Simulation summary

## Zn6S5O in Pm
MACE-MPA-0 (machine-learned potential) results
bulk modulus: 71 GPa

## Zr2AgGa in Fm-3m
GGA-PBEsol results
bulk modulus: 124 GPa

## BaSrZrPdO6 in F-43m
LC-ωPBE results
bulk modulus: 189 GPa

## HfSnSe3Te in P3m1
rVV10 results
bulk modulus: 33 GPa

## Li2SnO3 in Cmmm
WC results
bulk modulus: 110 GPa

## Cu2InAlSeS3 in P1
HISS results
bulk modulus: 74 GPa

## chalcopyrite AgAlSe2
GGA-PBEsol results
bulk modulus: 62 GPa

## MoPd3 in P63/mmc
GGA-PBEsol results
bulk modulus: 239 GPa

## MgBe2Se3 in Cc
GGA-PBEsol results
bulk modulus: 66 GPa

## HfTiTa8Mo2 in P-1
PET-MAD-S 1.6 (machine-learned potential) results
bulk modulus: 145 GPa

## CuAgWS4 in I222
rVV10 results
bulk modulus: 29 GPa

## BaNb2O6 in Pbam
GGA-PBEsol results
bulk modulus: 126 GPa

## Hf3VCN3 in I4mm
GGA-PBEsol results
remark: not the ground state
bulk modulus: 260 GPa

## Cu2GaAlSeS3 in P1
GGA-PBEsol results
bulk modulus: 85 GPa

## MgS in P63mc, P63mc before relaxation
PET-OMAD-S (machine-learned potential) results
bulk modulus: 56 GPa
expt.: MgS (Fm-3m): bulk modulus = 78.9 GPa

## BeAl2Te3Se in P1
GGA-PBEsol results
bulk modulus: 40 GPa

## NaYRuH6 in F-43m
MACE-MPA-0 (machine-learned potential) results
bulk modulus: 81 GPa

## MgAgBi in P63mc
HSE results
bulk modulus: 54 GPa

## LiMgPtP in F-43m
PET-MAD-S 1.6 (machine-learned potential) results
bulk modulus: 92 GPa

## TaNbAsSb in Pmm2
PET-OMAD-S (machine-learned potential) results
bulk modulus: 153 GPa

## ZrOsIrAl in F-43m
PET-OMAD-S (machine-learned potential) results
bulk modulus: 220 GPa

## Ga2AlPBi2 in Imm2
PET-OMAD-S (machine-learned potential) results
bulk modulus: 50 GPa

## La2InCd in P4/mmm
HSE results
bulk modulus: 48 GPa

## MgHg2ZnSe4 in R3m
GGA-PBEsol results
bulk modulus: 52 GPa